First-principles data

Ru(0001) (bare) versus SiOCH, represented by methylated amorphous SiO2 with 2.8 Si–CH3 and 1.4 OH per nm², initial uptake of bis(ethylcyclopentadienyl)ruthenium after the inhibitor diethyl disulfide (100 Pa; a layer with a one-molecule gap in each cell wherever it stays), precursor partial pressure 10 Pa | transition-state theory on optB88-vdW//r2SCAN+rVV10 (no better than guessing on published processes) (remark: r2SCAN+rVV10 missed its lab check on sticking probabilities; first steps on ideal surfaces, not a film's selectivity; one patch of a glass that a learned potential made; the slab may have a lower form; this approach missed its lab check on selectivity; uptake on Ru(0001) is rough; uptake on SiOCH may be too high) | orders of magnitude by which uptake on Ru(0001) is faster than on SiOCH at 250 °C: 14.7 | orders of magnitude by which uptake on Ru(0001) is faster than on SiOCH at 350 °C: 12.4